Computed values

gaseous Ta(vinyl)Cl4⁺, doublet, rearranged, cation of: tetrachloro(vinyl)tantalum | ωB97X-D3(BJ) | smallest Ta–C separation 2.293 Å | smallest Ta–Cl separation 2.224 Å
Ta(CH3)(NH3)Cl2* → Ta(CH3)(NH2)Cl2* + H* on the N-terminated ε-TaN(10-11) surface | rev-vdW-DF2 (remark: this method missed its lab check) | intrinsic activation energy of the surface step, from the adsorbed reactant 0.79 eV
amorphous-phase InGaZnO4, O atom (bonded to 2 In and 1 Ga at 1.93 to 2.20 Å), defect-free, melt-quenched sample 4 | LAK on r²SCAN geometries (remark: such values missed their lab check; a learned potential made the glass) | ¹⁷O C_Q 4.17 MHz
the reaction dmbd* → CH3C(CH)C(CH2)CH3* + H* on Ru(0001), dmbd: 2,3-dimethylbutadiene | harmonic transition-state theory on rev-vdW-DF2 (remark: this method missed its lab check on barriers) | log10 of the forward rate constant in s⁻¹ at 200 °C 11.9 | log10 of the forward rate constant in s⁻¹ at 300 °C 12.1 | log10 of the forward rate constant in s⁻¹ at 400 °C 12.3 | log10 k_b (s⁻¹ per site, unit coverages) at 300 °C 7.4 | log10 of the reactive sticking coefficient at 300 °C 0.0
C on B's site beside an adatom of H in free-standing monolayer h-BN | rev-vdW-DF2 (remark: the same atoms are lower as another defect; such values missed their lab check) | (2+/0) CTL above the VBM -1.16 eV | position of the +2/0 defect transition level relative to E_vac -7.13 eV
aqueous [Mn(NH3)2(H2O)4]²⁺, octahedral, sextet | B3LYP-D4/C-PCM with no outer waters | length of the O–H bond to the most positive H atom 0.971 Å | ZPE 446.2 kJ mol⁻¹ | number of atoms directly bonded to the manganese atom 6
cubic gallium(III) arsenide, O_As, charge 0, spin 1/2, about C3v symmetry, nucleus: Ga with 4 As at 2.45 to 2.46 Å, 4.05 Å from the atom with the most spin, mean of 3 alike | DD-PBE0 on HSE06 geometries (remark: this charge is never the stable one; the isotropic part lacks core polarization) | ⁶⁹Ga isotropic hyperfine coupling 120 MHz | Ga-69 dipolar hyperfine constant A_dip (A∥ = A_iso + 2A_dip) 5.15 MHz
one Ag adatom on unsupported monolayer graphene bearing a divacancy in the 555-777 configuration, saddle-point geometry for through-sheet diffusion | r²SCAN+rVV10 | distance from the sheet's mid-plane 0.29 Å | atoms-in-molecules (AIM) charge on Ag 0.65 e | shortest Ag–C interatomic distance 1.96 Å | energy penalty for distorting the sheet 9.59 eV
the gas-phase dissociative electron attachment e⁻ + EtSH → CH2CH2SH + H⁻, parent molecule: ethanethiol | CCSD(T)//ωB97X-D3(BJ) (remark: not checked against measurements) | thermochemical threshold at 0 K 3.54 eV
B4 zinc(II) oxide, H_i-N_O complex, lowest-energy structure taken separately for each charge | HSEsol (remark: not checked against measurements) | relaxation volume of the defect with charge 0 2.8 Å^3 | slope of the defect formation energy versus biaxial strain in the (001) plane (tensile positive) for charge state 0 0 meV/% | strain derivative of the defect formation energy for uniaxial stress along [100] (tensile strain positive), charge state 0, minimum over defect orientations -27 meV/% | dE_f/dε for uniaxial stress ∥ [100] (ε > 0 in tension, q = 0, max. over orientations) 14 meV/%
β-silicon nitride, O_i-Si_N complex, charge 0, spin 1/2, on the N site with 3 Si at a mean 1.74 Å, about C1 symmetry, nucleus: Si with 1 N at 2.07 Å and 1 Si at 2.27 Å, part of the defect and with the most spin | HSE06 (remark: this charge is never the stable one; the isotropic part lacks core polarization) | ²⁹Si a_iso 19.2 MHz | A_dip(²⁹Si) (A∥ = A_iso + 2A_dip) -85.5 MHz
non-crystalline In–Ga–Zn oxide with [In]:[Ga]:[Zn] = 1:3:2, Ga atom (bonded to 4 O at 1.83 to 1.86 Å) (the higher in coupling of 2 such), defect-free, melt-quenched sample 2 | r²SCAN (remark: such values missed their lab check; a learned potential made the glass) | ⁷¹Ga QCC (C_Q) 19.5 MHz | quadrupolar asymmetry parameter η_Q 0.19
the reaction acac* + NH3* → Hacac* + NH2* on Mo(110), Hacac: acetylacetone (enol), acac: acetylacetonate | harmonic transition-state theory on RPBE//rev-vdW-DF2 (remark: the barrier may be too low, as DFT didn't follow the whole path) | log10 of the forward rate constant in s⁻¹ at 200 °C, per site at unit coverages -0.8 | log10 of the forward rate constant in s⁻¹ at 300 °C, per site at unit coverages 1.4 | log10 of the forward rate constant in s⁻¹ at 400 °C, per site at unit coverages 2.9 | log10 k_b (s⁻¹ per site, unit coverages) at 300 °C 7.9
fluorinated monoclinic HfO2(-111), with 18.3 F per nm², reaction Hf* + 4 F* + Si(CH3)3(OCH3)(g) → Hf vacancy + HfF3(OCH3)(g) + SiF(CH3)3(g) at a top Hf atom (originally bonded to already come out onto the surface, 6.3 Å from its site, and has 6 F), in a rebuilt form of the surface, 1.31 nm² cell | ωB97M-V//r²SCAN+rVV10 (remark: r2SCAN+rVV10 missed its lab check on which materials etch; the surface has many rebuilt forms, and lower ones may exist; the surface is metastable, as it has a lower form) | overall reaction energy per atom removed 2.76 eV
shorted FeCAP made of (001)-oriented Pca21 Hf0.5Zr0.5O2 and (111)-oriented, titanium-terminated TiN electrodes, 8 cation planes thick, ordered alloy, rock-salt TiN strained to fit the film, abrupt single-domain model, polarization counted from cubic fluorite, with 1/6 O added for each outermost cation at its top interface, at the bottom electrode | TASK on r²SCAN+rVV10 geometries (remark: the same calculation in r2SCAN+rVV10 missed its lab check; sensitive to spin; includes any change in the interface's bonding) | change in electron barrier height on polarisation reversal (pointing away from the electrode minus towards it) 0.46 eV
substitutional gallium impurity on a host site 4.6 Å below the stepped (211) face of iridium | rev-vdW-DF2 (remark: this method missed its lab check on pure metals) | ΔE for host + GaH3(g) → host with Ga in place of one Ir + 3/2 H2(g) + Ir(s) -1.63 eV